formula & space group & case & theory & longitudinal modulus, as AMSET was given it [GPa] \\
\hline
RbCu2VTe4 & Ama2 & temperature: 300, bands: hse06, carriers: electrons, doping: 19 & strained cells' stresses (r²SCAN) & 30 \\
RbInAs4 & C2 & temperature: 600, bands: hse06, carriers: electrons, doping: 19 & strained cells' stresses (r²SCAN+rVV10) & 40 \\
CuNbW2Te6 & Cmc21 & temperature: 600, bands: hse06, carriers: holes, doping: 19 & strained cells' stresses (r²SCAN) & 103 \\
Cs2Zn3Se4 & Ibam & temperature: 900, bands: hse06, carriers: electrons, doping: 19 & strained cells' stresses (r²SCAN) & 49 \\
P4Se3 & R3m & temperature: 600, bands: hse06, carriers: holes, doping: 21 & strained cells' stresses (r²SCAN+rVV10) & 21 \\
SrGa2P2 & P2/m & temperature: 900, bands: hse06, carriers: holes, doping: 19 & strained cells' stresses (r²SCAN) & 128 \\
AgZnGaS3 & Cm & - & strained cells' stresses (r²SCAN) & 106 \\
RaBa2SrCe3ThAs8 & C2/m & temperature: 600, bands: hse06, carriers: holes, doping: 19 & strained cells' stresses (r²SCAN+rVV10) & 105 \\
Se5S & C2 & temperature: 600, bands: hse06, carriers: holes, doping: 19 & strained cells' stresses (r²SCAN+rVV10) & 34 \\
GeSbTe & P3m1 & temperature: 300, bands: hse06, carriers: electrons, doping: 19 & strained cells' stresses (r²SCAN+rVV10) & 67 \\
Ag2MgGeS4 & I-42m & temperature: 900, bands: hse06, carriers: holes, doping: 19 & strained cells' stresses (r²SCAN) & 84 \\
Ba3GaN3 & P63/m & temperature: 900, bands: hse06, carriers: electrons, doping: 19 & strained cells' stresses (r²SCAN) & 74 \\
BiScTe3 & Pnma & temperature: 600, bands: hse06, carriers: holes, doping: 19 & strained cells' stresses (r²SCAN+rVV10) & 51 \\
BaCeAs2 & R-3m & temperature: 600, bands: hse06, carriers: holes, doping: 19 & strained cells' stresses (r²SCAN+rVV10) & 100 \\
Ru2HfSi & Fm-3m & temperature: 900, bands: hse06, carriers: electrons, doping: 19 & strained cells' stresses (r²SCAN) & 409 \\
TlCuHfTe3 & P21/m & temperature: 600, bands: hse06, carriers: electrons, doping: 19 & strained cells' stresses (r²SCAN+rVV10) & 58 \\
Sr3PtAs2 & R-3c & temperature: 600, bands: hse06, carriers: electrons, doping: 19 & strained cells' stresses (r²SCAN) & 77 \\
stannite Cu2HgSiTe4 & - & temperature: 600, bands: hse06, carriers: holes, doping: 19 & strained cells' stresses (r²SCAN) & 95 \\
Ag3Ge5P6 & I-43m & temperature: 900, bands: hse06, carriers: holes, doping: 19 & strained cells' stresses (r²SCAN+rVV10) & 133 \\
Ag2AuSn5P6 & Cm & - & strained cells' stresses (r²SCAN) & 102 \\
MoO3 (molybdic oxide) & I23 & temperature: 900, bands: hse06, carriers: electrons, doping: 19 & strained cells' stresses (r²SCAN) & 84 \\
SnGeS2 & R3m & temperature: 900, bands: hse06, carriers: holes, doping: 19 & strained cells' stresses (r²SCAN) & 28 \\
Tl2SiTe2Se & P21/c & temperature: 600, bands: hse06, carriers: electrons, doping: 19 & strained cells' stresses (r²SCAN+rVV10) & 34 \\
Cu3WSbTe3 & R3m & temperature: 900, bands: hse06, carriers: electrons, doping: 19 & strained cells' stresses (r²SCAN) & 68 \\